{"compound": "tetragonal palladium monosulfide", "method": "hybrid DFT (HSE06)", "calculated least direct gap [eV]": 1.06, "experiment": "band gap 1.6 eV (approximate, n-type)"}
{"compound": "MoPd₁₆Si₁₅", "space_group": "Cm", "method": "DFT (r2SCAN)", "volume [Å³ per atom]": 15}
{"compound": "CaFeO(AsO₄)", "space_group": "P2₁2₁2₁", "method": "r2SCAN+U", "largest atomic moment [μB]": 3.83, "magnetisation [T]": 0.00, "lead of parallel spins over the best other order [meV per magnetic atom]": -82}
{"compound": "Ag₁₆BiCu₈P₇S₃₂", "space_group": "I4̄", "method": "r2SCANh", "magnetic moment [μB per atom]": 0.0}
{"compound": "Co2Ni2Cu", "space_group": "P-3m1", "method": "DFT (r2SCAN)", "volume [Å³ per atom]": 11}
{"compound": "Pd₄AlSi", "space_group": "Pnma", "method": "DFT (r2SCAN)", "volume [Å³ per atom]": 15}
{"compound": "Sr3MgTe4", "space_group": "P4/mmm", "method": "r2SCAN+rVV10", "volume [Å³ per atom]": 35}
{"compound": "MgMoN₂", "space_group": "P6₃/mmc", "method": "r2SCANh", "magnetic moment [μB per atom]": 0.0}
{"compound": "Cu₃Co₃Te₂O₁₂", "space_group": "I2₁3", "method": "r2SCAN+U", "remark": "the magnetic order is undecided", "largest atomic moment [μB]": 2.59, "magnetisation [T]": 0.32, "lead of parallel spins over the best other order [meV per magnetic atom]": -12}
{"compound": "ordered InSb₀.₂₅As₀.₇₅", "space_group": "P4̄3m", "system": "point defect Fᵢ", "method": "a hydrogen-like model (on r2SCAN+rVV10's band mass)", "remark": "a hydrogen-like estimate", "defect's acceptor level, above the valence-band top [eV]": 0.02, "defect's deepest level, from the nearer band edge [eV]": 0.02}
{"compound": "YBiSe₃", "space_group": "Pnma", "method": "HSE06+D3", "magnetic moment [μB per atom]": 0.0}
{"compound": "rock-salt zinc monoxide", "method": "r2SCAN+rVV10", "shear modulus [GPa]": 78, "Young's modulus [GPa]": 206, "experiment": "ZnO (P63mc): shear modulus 44.2 GPa, Young's modulus 123.5 GPa (ceramic, pore-free)"}
{"compound": "Hf₂OsRh", "space_group": "Fm3̄m", "system": "(111) surface plane", "method": "DFT (r2SCAN)", "surface energy [J/m²]": 2.2}
{"compound": "PrEuRuH₆", "space_group": "F4̄3m", "system": "(110) surface plane", "method": "DFT (r2SCAN)", "work function [eV]": 2.9}
{"compound": "ScHf", "space_group": "P-6m2", "system": "(20-21) surface", "method": "DFT (r2SCAN)", "surface energy [J/m²]": 1.6}
{"compound": "Ti6BN3", "space_group": "P21/m", "system": "neutral N vacancy, N-rich", "method": "DFT (r2SCAN)", "formation energy [eV]": 4.2}
{"compound": "NaIn₂AsSe₂", "space_group": "I4̄m2", "method": "r2SCAN+rVV10", "bulk modulus [GPa]": 39}
{"compound": "high-temperature barium metagermanate", "method": "DFT (r2SCAN)", "depth of the self-trapped hole's level [eV]": 2.20, "hole self-trapping energy [eV]": 0.87}
{"compound": "BaTi4O6", "space_group": "P4/mmm", "method": "r2SCAN+U", "density [g/cm³]": 5.26, "energy above competing phases [meV/atom]": 62}
{"compound": "Mg₂ScSbO₆", "space_group": "R3", "method": "DFT (r2SCAN)", "volume [Å³ per atom]": 11}
{"compound": "AgBiOTe", "space_group": "P4/nmm", "system": "(102) surface", "method": "DFT (r2SCAN)", "work function [eV]": 4.0}
{"compound": "Sc₃P₂S", "space_group": "Immm", "system": "(103) surface plane", "method": "DFT-PBEsol", "work function [eV]": 3.6}
{"compound": "ZnInAlO₄", "space_group": "Cmcm", "system": "point defect V_O[0], oxygen chemical potential at its upper limit", "method": "DFT (r2SCAN)", "formation energy [eV]": 5.2}
{"compound": "ThW₂Si₂C", "space_group": "P4/mmm", "system": "(103) surface plane", "method": "r2SCAN+rVV10", "work function [eV]": 3.9}